TaW₂Co₂NiB₃(010) slab in Pnma, no spin by DFT-r2SCAN -> γ_surf 4.02 J/m^2
Ti₄AlC₃(10-11) slab in P6₃/mmc by DFT-r2SCAN -> γ_surf 2.32 J/m^2
InGaAs₂(320) slab in Pna2₁ by r²SCAN+rVV10 -> γ_surf 0.68 J/m^2
In₄SbAs₃(230) slab in Pmn2₁ by DFT-r2SCAN -> γ_surf 0.46 J/m^2
Sc₄Mg₂₃(331) slab in F-43m by DFT-r2SCAN -> γ_surf 0.82 J/m^2
PdThOTe in P4/nmm, (102) surface by DFT-r2SCAN -> γ_surf 0.70 J/m^2
Mg₂NiIn₈(113) slab in P4/mmm, no spin by DFT-r2SCAN -> γ_surf 0.47 J/m^2
Cd₁₃TeS₁₂(3-1-21) slab in R-3 by r²SCAN+rVV10 -> γ_surf 0.57 J/m^2
MgZnSe₄(001) slab in P2₁/c by DFT-r2SCAN -> γ_surf 0.31 J/m^2
Mo₂N₃(10-10) slab in P6₃/mcm by DFT-r2SCAN -> γ_surf 1.92 J/m^2
TlLa₁₅O₂₄(0001) slab in R-3 by DFT-r2SCAN -> γ_surf 0.76 J/m^2
ScHfN2 in P63/mmc, (10-11) surface by DFT-r2SCAN -> γ_surf 2.09 J/m^2
Fe₂O₃(20-1) slab in C2/m by DFT-r2SCAN -> γ_surf 0.73 J/m^2 [experimental value: Fe2O3 (R-3c): mean surface energy 1.35 J/m² (300 K)]
Ge₂Te₂Se(021) slab in Cmc2₁ by r²SCAN+rVV10 -> γ_surf 0.33 J/m^2
LuZr₂TaPbC₃(0001) slab in P6₃mc by DFT-r2SCAN -> γ_surf 1.37 J/m^2
MnNi₃Al₄(110) slab in P4/mmm by DFT-r2SCAN -> γ_surf 1.74 J/m^2